Computed values

compound, space group, system, functional, result
Ac2Cu2O5, Pbam, -, r2SCAN linear response, linear-response Curie–Weiss temperature ΘCW -165 K; linear-response MFA antiferromagnetic transition temperature T_N 424 K
O3SiV, R-3, -, r2SCAN linear response, linear-response Curie–Weiss temperature ΘCW -1807 K; linear-response magnon speed 90.4 km/s
Cl3LiV, P6322, transition: Néel, r2SCAN linear response, linear-response Curie–Weiss temperature ΘCW -407 K; magnon bandwidth from linear-response theory 97 meV; linear-response magnon speed 44.2 km/s
Co3Cs2S4, Ibam, -, r2SCAN linear response, linear-response Curie–Weiss temperature ΘCW -691 K